Task: estimate the r2SCAN+rVV10 result for the band of the bend of OH bonded to Si (mixed with the Si-O stretch of OH bonded to Si; motion of the slab's own bonds; the lower in wavenumber of 2 such; one mode per cell) at the reacting site before the step O-SiMe3* + HfCl4 → O-HfCl3* + SiMe3Cl (earlier: SiMe3(NMe2) binds at O-H and loses NMe2 as HNMe2) on (101) surface of α-cristobalite SiO2 with 4.9 Q³ silanols/nm² (1.6 nm² cell) (remark: such values missed their lab check in r2SCAN+rVV10).
Answer: harmonic wavenumber 885 cm-1